First-principles data

At the HSE06//r2SCAN+rVV10 level, the reaction O(surface) + 2 HF(g) → 2 F(surface) + H2O(g) on initially bare wurtzite ZnO(10-10), after replacing 0.7 O per nm² by 2 F each (1.34 nm² cell) (remark: not checked against measurements) shows an average reaction energy from zero to this coverage of -1.54 eV.
At the ωB97M-V/SMD//B3LYP-D4 level, the aqueous cleavage of the Si-O bond of Si(OH)3-OSO2OH (a cluster model of SiO2 in sulfuric acid) by water (helped by H3PO4) (3 further explicit waters, etchant at 1 mol/L, associative path) (remark: this method missed its lab check; the change with temperature is unreliable) shows a Δ‡G at 80 °C (greatest increase from the reactants or any preceding local minimum) of 39.8 kJ mol⁻¹, a log10 of the Eyring rate constant per bond (s⁻¹) at 80 °C and 1 M etchant of 7.0, a Δ‡G at 160 °C (greatest increase from the reactants or any preceding local minimum) of 42.6 kJ mol⁻¹ and a log10 of the Eyring rate constant per bond (s⁻¹) at 160 °C and 1 M etchant of 7.8.
At the RPBE//r2SCAN+rVV10 level, the reaction Al* + BCl3(g) → [1 B in Al's place]* + AlCl3(g) at a top Al atom (originally bonded to 3 O) on bare (0001) face of alpha-phase Al2O3 (1.37 nm² cell) (remark: not checked against measurements) shows a conversion energy ΔE_conv of -1.92 eV.
According to B3LYP-D4/C-PCM, the second intermediate minimum along the reaction coordinate for Si–N scission by H3PO4 in the water-solvated silicon nitride model cluster Si(NH2)2(OH)-NH2 (3 further explicit waters, etchant at 1 mol/L, associative path; at this point: adduct) has a Si–N distance to the leaving group of 1.941 Å.
According to scalar-relativistic r2SCAN, an isolated Na⁰–Ti⁰ atom pair (lowest electronic state found, spin-unrestricted) has a ⟨S²⟩(R = 0.9 Å) of 0.78, a ⟨S²⟩(R = 1 Å) of 3.87, a ⟨S²⟩(R = 1.1 Å) of 3.89, a ⟨S²⟩(R = 1.2 Å) of 3.89, a ⟨S²⟩(R = 1.3 Å) of 3.83 and a ⟨S²⟩(R = 1.4 Å) of 3.83.
According to HSE06 on r2SCAN+rVV10 geometries, Ca-V co-doped wurtzite AlN with 8.33% Ca and 4.17% V on the cation sites (stress-free, one quasi-random Al42Ca4V2N48 cell, lowest unconstrained path found for polarization reversal in 48 formula units) (remark: not checked against measurements) has an activation barrier for ferroelectric switching of 64.1 meV per formula unit.
According to r2SCAN on r2SCAN+rVV10 geometries, a C atom (bonded to 2 H and 2 C; C-C 1.52 to 1.53 Å) of intact adsorbed HexSH on clean W(110) surface (coverage 0.88 per nm²) (remark: at best metastable, as a reacted form is lower; the hole is probably overscreened in this small cell; a charge-transfer final state, so the main line may lie higher) has a Bader atomic charge q(C) in the core-hole final state, hole charge counted of -1.06 e and a screening electrons gained by the adsorbate with the core hole (Bader count, which overstates charge transfer) of 0.51.
According to HSE06, a-In-Ga-Zn-O (In:Ga:Zn = 3:2:1) containing an O_i defect (at a site where it rests at charge 0 as a peroxide ion, with O bonded to Ga at 1.89 Å, Ga at 2.06 Å, and O bonded to Ga at 2.08 Å, In at 2.15 Å, In at 2.34 Å) (remark: a learned potential made the glass; not checked against measurements, and a related check on crystals missed; one site in one model) has a charge-state transition level (-2/0) referenced to the VBM of 1.88 eV.
At the PBEsol level, polar orthorhombic (Pca21) HfO2 with Lu on 6.25% of the cation sites and compensating vacancies on 1.56% of the O sites (stress-free, one quasi-random Hf30Lu2O63 cell, single domain, axis 1 the long one and 3 along the polarization as counted from fluorite) (remark: not checked against measurements) shows a d33 of -1.9 pm/V, a d31 of -2.1 pm/V, a d32 of -1.9 pm/V, a d15 of -2.2 pm/V, a d24 of 7.6 pm/V and a d33,f piezo coefficient of a clamped thin film (c-axis direction) of -3.18 pm/V.
According to r2SCAN+rVV10, the band of the in-plane vibration of H bonded to three Ru (the lower in wavenumber of 2 such; one mode per cell) at the reacting site after the step H2O → OH* + H* (H2O dissociates at a bond to H) on clean Ru(0001) surface (1.0 nm² cell) (remark: such values missed their lab check in r2SCAN+rVV10; the product may have lower forms) has a harmonic frequency of 780 cm⁻¹ and a vibrational wavenumber in the harmonic approximation with hydrogen exchanged for deuterium of 552 cm⁻¹.
According to DD-PBE0 on HSE06 geometries, Fe_Si in α-quartz O2Si (P3221, No. 154) (charge -2, spin 2, about C2 symmetry, nucleus: O with 2 Si at 1.61 to 1.65 Å, 4.35 Å from the atom with the most spin, mean of 2 alike) has a ¹⁷O Fermi contact term of -0.32 MHz, a ¹⁷O anisotropic HFCC A_aniso (A∥ = A_iso + 2A_aniso) of -0.17 MHz, a ¹⁷O NQCC of -4.98 MHz and a spin-up minus spin-down electron count in the atom's Voronoi cell of 0.002 electrons.
According to r2SCAN, an O atom (bonded to 1 In, 1 Ga and 1 Zn; 1.59 Å from the defect) at an O vacancy holding two H (charge +2; as one H on metal and a hydroxyl; the missing O was bonded to 3 In and 1 Zn; nearest metals Zn at 1.7 Å, In at 2.2 Å, In at 2.3 Å, In at 2.5 Å and Zn at 3.0 Å) in a-InGaZnO4 (remark: such values missed their lab check; a learned potential made the glass) has a ¹⁷O quadrupole coupling constant (C_Q) of 4.26 MHz and a quadrupole asymmetry parameter η of 0.85.
According to r2SCAN on r2SCAN+rVV10 geometries, a surface Mo atom (bonded to 10 Mo, and to Cl of the adsorbate; level with the adsorbate-free surface's top heavy atom; one of 8 alike) beside reacted MoOCl4 (split into ClMoO (on Mo) and 3 × Cl (on Mo)) on clean Mo(110) surface (coverage 0.89 per nm²) (remark: other products may be lower) has a ground-state partial charge on Mo from Bader analysis of 0.16 e, a Bader atomic charge q(Mo) in the core-hole final state, hole charge counted of -0.27 e and a difference between the highest and lowest initial-state Mo 3d5/2 shifts of like atoms of 0.14 eV.
According to RPBE//rev-vdW-DF2, the reaction NiCp2(g) + 3 SiH2I2(g) → NiSi2(s) + SiI2(g) + 5 C2H2(g) + 2 H2(g) + 2 HI(g) + 2 I(g) (remark: this method missed its lab check, putting depositions too far uphill) has an electronic energy change of the reaction, ΔE of 13.49 eV, a reaction free energy at 200 °C with each gas at 1 bar of 7.61 eV, a reaction free energy at 300 °C with each gas at 1 bar of 6.50 eV and a reaction free energy at 400 °C with each gas at 1 bar of 5.39 eV.
At the optB86b-vdW level, a 180°-twisted HfSe2 bilayer with AbC AcB stacking (at +4% biaxial strain, sites lettered from the bottom, anions in capitals) (remark: not checked against measurements) shows a valence band maximum with respect to the top-surface vacuum level of -5.920 eV and a CBM vs. vacuum (top surface) of -5.046 eV.
At the r2SCAN-D4/SMD//B3LYP-D4 level, the aqueous cleavage of the Si-O bond of Si(OSi(OH)3)2F-OSi(OH)3 (a cluster model of SiO2) by water (helped by H3PO4) (3 further explicit waters, etchant at 1 mol/L, associative path) (remark: this method missed its lab check; the change with temperature is unreliable) shows a log10 of the Eyring rate constant per bond (s⁻¹) at 80 °C and 1 M etchant of 2.3 and a log10 of the Eyring rate constant per bond (s⁻¹) at 160 °C and 1 M etchant of 1.9.
At the r2SCAN level, a nearest-neighbor O_i–N_Si pair in Si (charge -1, C1 symmetry, local vibrational mode: the 4th highest of 4) shows a harmonic vibrational frequency of 632 cm⁻¹, a ¹⁸O-labelled mode wavenumber in the harmonic approximation (label replacing the ¹⁶O of the defect) of 628 cm⁻¹ and a harmonic wavenumber after ¹⁴N → ¹⁵N isotopic substitution at the defect N atom of 631 cm⁻¹.
At the HSE06 ΔSCF on r2SCAN geometries level, the nearest metal to an H on metal at an O vacancy holding one H (charge +1) in a-In2O3 (remark: not checked against measurements; a learned potential made the glass; without the cell's charged background, about 0.2 eV higher per unit of positive charge; some sites include a lasting rearrangement of the glass) shows a mean In 3d core-level binding-energy shift over 12 In sites (relative to the In mean in the defect-free film) of 0.23 eV, an In 3d CLS (min. of 12 In sites, site BE minus average In BE in the defect-free film) of -0.18 eV, a XPS binding-energy shift of In 3d from the indium average in the defect-free film (highest value among 12 sites where the probed atom is In) of 0.59 eV, a ΔEB(In 3d) averaged over the 5 sites with a first coordination shell of 4 O and 1 H, measured from the mean In value in the film without defects of 0.31 eV and a ΔEB(In 3d) averaged over the 7 sites with a first coordination shell of 5 O and 1 H, measured from the mean In value in the film without defects of 0.17 eV.
At the LDA level, Ce-substituted Pca2₁ Hf0.5Zr0.5O2, 6.25% of cation sites ((111) film at -2% biaxial strain, one quasi-random Hf15Zr15Ce2O64 cell) (remark: not checked against measurements) shows a mean static relative permittivity at constant strain of 23.3, a low-frequency dielectric constant along the growth direction at constant strain of 24.4, a ⟨ε∞⟩ of 5.51, a κ along the long axis a (static, fixed strain) of 20.2, a constant-strain static dielectric constant, b-axis component of 24.8 and an εc at fixed strain (static, polar axis) of 24.8.
According to ωB97X-D3(BJ), gas-phase ligand exchange between NbI5 and Zn(C2H5)2 to form Nb(C2H5)I4 and Zn(C2H5)I has a S(products) − S(reactants) at 298 K and 1 bar of 1.3 J/(mol K) and a ZPE correction to ΔH_rxn of 2.9 kJ mol⁻¹.
According to HISS, Au_i in β-N4Si3 (net spin 1 μB at charge 0 and 0 μB at charge -1) has a mass-weighted structural difference ΔQ = (Σ mi ΔR_i²)^½ between charge states 0 and -1 of 1.23 amu^½ Å and a largest shift in atomic position between the relaxed 0 and -1 charge states of 0.11 Å.
According to r2SCAN ΔSCF on r2SCAN+rVV10 geometries, a surface Ir atom (bonded to O and 9 Ir, and to Ge of the adsorbate; 1.1 Å below the adsorbate-free surface's top heavy atom; one of 2 alike) beside reacted GeH4 (split into GeH2 (on Ir) and 2 × H (on Ir)) on Ir(111) with a quarter monolayer of O adsorbed at fcc hollows in a (2×2) pattern (coverage 0.98 per nm²) (remark: its lab check passed, but had no case like this; other products may be lower) has an Ir 4f7/2 core-level binding energy relative to EF (calibrated against one experimental peak) of 60.80 eV, an Ir 4f7/2 core-level shift with respect to the substrate line of -0.01 eV, an initial-state component of the Ir 4f7/2 binding energy shift with respect to the substrate line of -0.18 eV and a core-hole screening contribution to the Ir 4f7/2 BE shift relative to the substrate signal of 0.17 eV.
According to HSE06, polar orthorhombic (Pca21) HfO2 with Mg on 6.25% of the cation sites and compensating vacancies on 3.12% of the O sites (stress-free, one quasi-random Hf30Mg2O62 cell, single domain, axis 1 the long one and 3 along the polarization as counted from fluorite) (remark: not checked against measurements) has a d33 of -0.8 pm/V, a d31 of -2.3 pm/V, a d32 of -1.5 pm/V, a d15 of -1.2 pm/V, a d24 of 6.4 pm/V and a d33,f piezo coefficient of a clamped thin film (c-axis direction) of -1.91 pm/V.
At the HSE06 level, wurtzite AlN with Be on 8.33% of the cation sites and Sn on 8.33% of the cation sites (stress-free, one quasi-random Al40Be4Sn4N48 cell) (remark: not checked against measurements) shows an a lattice parameter of 3.119 Å and a cell length c of 4.984 Å.